Simulation summary

## clean GaAs(001) with the c(4×4)β reconstruction, reaction Si2H6(g) → SiH3* + SiH3* (dissociative adsorption) at the two atoms of one dimer (bare As and bare As), at the center dimer of a dimer block, 1.28 nm² supercell
RPBE//r2SCAN+rVV10 results
remark: r2SCAN+rVV10 missed its lab check on barriers
E<sub>a</sub> (relative to the adsorbed state): 1.69 eV
energy of the transition state above the separated reactants: 2.03 eV
overall energy barrier (largest rise from any state to a later one): 2.03 eV

## clean W(110), reaction Mo(PhEt)2 → C16H19Mo* + H* (by C-H scission; Mo(PhEt)2 = bis(ethylbenzene)molybdenum) at a full inhibitor layer of (dimethylamino)trimethylsilane (bound by SiMe3(NMe2) → SiC5H14N* + ½ H2; 2.0 per nm²), slab cell with a surface area of 1.48 nm²
rev-vdW-DF2//r2SCAN+rVV10 results
remark: not checked against measurements; an unconfirmed saddle; other bonds change too; the inhibitors move aside, over an unknown barrier
activation energy E<sub>a</sub> referenced to the adsorbed state: 1.71 eV